Computed values

According to r2SCAN meta-GGA, CN7Ti5 (P4/mmm, tetragonal) has an energy above competing phases of 57 meV/atom, a cohesive energy of 6.41 eV/atom and a states at Fermi level of 0.22 per eV per atom.
According to r2SCAN meta-GGA, interstitial H in ordered Ba0.25Sr0.75Al2 (Pmm2, orthorhombic) has a binding energy of one added H atom of 0.22 eV, a volume that one added H atom takes up of 3.7 Å³ and a change of the cell's net moment with one H atom added of 0.00 μB.
According to r2SCAN meta-GGA, Y2NiCu (Fm-3m) has a volume of 19.9 Å³ per atom.
At the r2SCAN meta-GGA level, K2PaF7 (C2/c) shows a calculated band gap of 4.63 eV.
According to DFT (PBE), As4Cu5Mg3 (P4mm, tetragonal) has a formation energy of -0.25 eV per atom.
According to HSE06 hybrid DFT, P2Pd3S8 (P-3m1, trigonal) has a calculated least direct gap of 2.80 eV.
According to r2SCAN meta-GGA, interstitial H in CaNi3 (R-3m) has a binding energy of one added H atom of 0.43 eV, a volume that one added H atom takes up of 3.4 Å³ and a change of the cell's net moment with one H atom added of -0.28 μB.
According to r2SCAN+rVV10, a Ruddlesden-Popper Ba2O4Pb(110) slab (I4/mmm, tetragonal) has a surface energy of 0.93 J/m².
At the two-component LDA level, ZrHg3 (Pm-3m) shows a positron lifetime in the perfect crystal of 148 ps.
At the an optimally tuned hybrid (PBE-based) level, PbI2 (P-3m1) shows a tuned share of exact exchange at short range of 34.6 % and a spread of the Wannier function that it's tuned on of 3.51 Å².
At the VASP (PBEsol with hybrid band edges) level, WSe2–WS2 alloy (20% WS2) doped with Ta to 10^20.61 cm⁻³ and grown at 1100 °C at anion share 0.8 shows a log10 of the holes per cm³ of 20.61, an acceptor level of 0.167 eV and a supersaturation of -0.0333 eV.
According to r2SCAN meta-GGA, Ge incorporated in Si(001) at ε = −4% under Bi exposure with Δμ(Bi) = −0.48 eV has a clearing potential of -0.837 eV, a mean surface stress of -1.74 N/m, a distance to a phase boundary of 0.075 eV and a segregation energy of -0.0891 eV.
At the r2SCAN meta-GGA level, B3Na3O16Si5 (P63, hexagonal) (element: Na) shows a binding energy of the loosest Na atom of 5.38 eV, a voltage for the loosest Na atom of 5.38 V, a volume that the loosest Na atom takes up of -2.4 Å³, a change of the cell's net moment with one Na atom removed of 1 μB and a voltage at which the first Na leaves of 5.38 V.
At the HSE06 hybrid DFT level, CsNaO3Ti (Cmcm, orthorhombic) shows a calculated band gap of 5.16 eV.
According to r2SCAN+rVV10, HgCd2F6 (I4/mmm) has a density of 7.51 g/cm³, an energy above competing phases of 2 meV/atom and a cohesive energy of 3.20 eV/atom.
At the r2SCAN meta-GGA level, an Ac2CuNi(211) slab (Fm-3m, cubic) (NSP calculation) shows a surface energy of 0.68 J/m².